Calculated properties

- HfZrO$_{4}$ (HZO) in No. 7, Cu substitutional on Hf (CuHf), polar orthorhombic phase, Hf and Zr in alternate (001) planes, charge -1, spin 1, about C1 symmetry, nucleus: Zr with 7 O at 2.04 to 2.28 Å, 3.5 Å from the atom with the most spin: PBEsol on HSE06 geometries (remark: hardly checked against measurements for such a metal; the isotropic part lacks core polarization) anisotropic component (A∥ − A$_{iso}$)/2 of the ⁹¹Zr hyperfine tensor -1.60 MHz
- monoclinic zirconium oxide in No. 14, F substitutional on O (FO), charge 0, spin 1/2, on the O site with 3 Zr at a mean 2.09 Å, about C1 symmetry, nucleus: Zr with 6 O at 2.09 to 2.29 Å and 1 F at 2.22 Å, with the most spin: HSE06 (remark: hardly checked against measurements for such a metal; the orbital term is left out, and may be large; the isotropic part lacks core polarization) anisotropic component (A∥ − A$_{iso}$)/2 of the ⁹¹Zr hyperfine tensor -10.9 MHz